Computed values

We ran r²SCAN on monoclinic AgCuInTe3 in Cm and found that its V/N is 30.5 Å³/atom.

When triclinic PbCd2ZnSe4 in P1 is calculated with r²SCAN, the V/N is 27.9 Å³/atom.